Calculated properties

compound, symmetry, method, volume [Å³/atom]
Pd5CoGeSi2, "Amm2, No. 38", PET-OMat-S (machine-learned potential), 14.3